DFT results

| crystal | space group | theory | formation enthalpy [eV/atom] | measured |
|---|---|---|---|---|
| Mn₃NTe | Pm3̄m, #221 | r2SCAN | -0.32 | - |
| ScTi3Se8 | P-3m1 | r2SCAN | -1.34 | - |
| C-type AlP₃O₉ | Cc, #9 | r2SCAN+rVV10 | -2.59 | - |
| Ca(O2)2 | P4/mmm | r2SCAN | -1.20 | - |
| Cu₃Mn₂O₄F₂ | C2/m, #12 | r2SCAN+rVV10 | -1.47 | - |
| LuAlB₄ | Pbam, #55 | r2SCAN | -0.54 | - |
| NaCl-type GdTe | - | PBE | -1.44 | - |
| Mn₃Si₂ | I4/mmm, #139 | r2SCAN | -0.10 | - |
| tetragonal LaVO4 | I41/amd | r2SCAN | -3.29 | - |
| NiBe₈B | R3m, #160 | r2SCAN | 0.03 | - |
| Mg₆SiSb₂Te | P2₁, #4 | PBE | -0.38 | - |
| AgBrCl | C2/m, #12 | HSEsol | -0.37 | - |
| CaYbZn2In2 | P-3m1 | r2SCAN | -0.47 | - |
| CsBaBr₂Cl | Pnma, #62 | PBE | -2.18 | - |
| cubic Co₃O₄ | - | r2SCAN+U+rVV10 | -1.29 | formation enthalpy = -1.347 eV/atom (cubic, 298 K) |
| MgPo | P42/mnm | HSEsol | -0.72 | - |
| FeVO3(OH) | P21/c | r2SCAN+U | -1.88 | - |
| MnCo4Al3 | Im-3m | r2SCAN | -0.42 | - |
| KBi₂Br₇ | P1̄, #2 | HSEsol | -1.01 | - |
| K₃Cr₄F₁₂ | P1, #1 | r2SCAN+U | -2.91 | - |
| Fe₃Co₄Ir | Im3̄m, #229 | r2SCAN | -0.14 | - |
| Li2RhF7 | P42/m | r2SCAN | -2.20 | - |
| Mn₂Pd₂Al | I4/mmm, #139 | r2SCAN | -0.58 | - |
| CsTe | Pm3̄m, #221 | PBE | -0.56 | - |